First-principles data

half-Heusler LaPtBi was studied in SevenNet-0 (machine-learned potential), where its volume equals 28.3 Å³ per atom.
Within PET-OMat-S (machine-learned potential), rhombohedral CaSc$_{2}$NbO$_{6}$ (calcium scandium niobium oxide) (R32) (at 3 GPa) is found to have a volume of 12.4 Å³ per atom.
Ru4GeSi3 (R3) was studied in optB88-vdW, where its volume equals 13.8 Å³ per atom.
rhombohedral ordered GaP$_{0.6}$As$_{0.4}$ (R3m) was studied in GFN1-xTB (tight binding), where its volume equals 23.1 Å³ per atom.